Simulation summary

r²SCAN run on cubic intermetallic MgTiNiZn [F4̄3m] finished: plasma frequency = 3.30 eV, rms Fermi velocity = 3.18 ×10⁵ m/s, resistivity times mean free path = 16.0 ×10⁻¹⁶ Ω m²